Computed values

Formula, Space group, Case, Functional, Result
Ti, P6₃/mmc, "suspended 0.44 nm diameter [0001]-oriented nanowire, 4 atoms per unit cell", DFT-r2SCAN, broken-bond fraction of the ideal bulk-truncated structure (bulk bonds ≤ 3.45 Å) 62 %; ratio of undercoordinated to total atoms Nuc/N_tot for the ideal bulk truncation 100 %
Re, P6₃/mmc, "suspended 0.45 nm diameter [2-1-10]-oriented nanowire, 3 atoms per unit cell", DFT-r2SCAN, broken-bond fraction of the ideal bulk-truncated structure (bulk bonds ≤ 3.29 Å) 56 %; ratio of undercoordinated to total atoms Nuc/N_tot for the ideal bulk truncation 100 %